| Formula | Space group | Theory | Size of the spin moment per vanadium atom with spin-orbit interaction included [μB] |
|---|---|---|---|
| Hf2VSi2 | P4/mbm | r2SCAN meta-GGA | 1.06 |